Calculated properties

a free-standing (011) slab of polar orthorhombic (Pca21) HfO₂ with 7 cation layers (without surface passivation, polar axis along [001]) was studied in r2SCAN+rVV10 (remark: not checked against measurements; it may have no barrier to the lower form; only metastable), where its bulk-normalized polar displacement at the slab center (component along the bulk polarization) equals 69 %, its magnitude of the cation off-centring relative to the anions, parallel to the surface, at the centre of the film equals 0.210 Å and its polar displacement of cations relative to anions at the film center, toward the positive surface equals 0.073 Å.
Within r2SCAN+rVV10, a free-standing (010) slab of polar orthorhombic (Pca21) Hf₀.₅Zr₀.₅O₂ with 6 cation layers (pristine surfaces, 1×2 lateral cell, c-axis polarization, Hf and Zr occupying alternate cation planes) (remark: not checked against measurements; it may have no barrier to the lower form; only metastable) is found to have a bulk-normalized polar displacement at the slab center (component along the bulk polarization) of 110 %, a magnitude of the cation off-centring relative to the anions, parallel to the surface, at the centre of the film of 0.316 Å and a magnitude of the out-of-plane cation off-centering relative to the anions at the slab center of 0.000 Å.